With G₀W₀@r2SCAN, we obtain for Ba2PbTaO6 (space group R-3) (start: r²SCAN) a quasiparticle renormalization factor Z at EF from G₀W₀ on top of r²SCAN of 0.59, a quasiparticle band narrowing at the Fermi energy (G₀W₀ on top of r²SCAN) of -6 % and an occupied band width W_occ (G0W0 starting from r²SCAN) of 1.03 eV. With r2SCAN+rVV10, we obtain for the (110) surface of Ag3Sn2Ge3P6 (space group I-43m) a γ_surf of 1.01 J/m^2. With HSE06, we obtain for GeSi3C4 (space group Pmc21) a cell volume per atom of 10.7 Å³ per atom. Calculations on CaCuPt2O6 (space group Cmmm) with HSE06 yield a calculated smallest direct gap of 2.36 eV.